formula; space group; case; functional; remark; calculated energy band gap [eV]
VCr7; P4/mmm; -; HSE12; -; 0.00
Cd2Mg4S5Se; P3m1; -; HSE06 hybrid DFT; -; 2.28
Al6P3AsSb2; P3m1; on the lattice of Ga6P3AsSb2; DFT-LDA; -; 0.21
Rb3NbSe3Te; Cc; -; DD-RSH-CAM; -; 3.28
In2PAs; P-3m1; -; PBEsol+D3(BJ); -; 0.00
Cd2HgSeTe2; Imm2; -; vdW-DF-cx; -; 0.00
ordered LuTa0.5Nb0.5O4; P-1; -; B3PW91; -; 5.41
PdNb2O6; C2/m; -; PBE0; doubtful: a missing or small moment may come from starting with too little spin, or none; 2.73
Zr4Fe2Pt2SbAs3; C2; -1.5% biaxial strain in the (100) plane; r2SCAN meta-GGA; -; 1.20
XeC2O4F2; C2/m; -; HSE06+D3(BJ); -; 5.53
InGa5Sb3As3; Pmm2; -; MN12-SX; -; 0.00
Sr3Ga3Si2SbO14; P321; on the lattice of Ba3Ga3Si2SbO14; HSE06 hybrid DFT; -; 4.98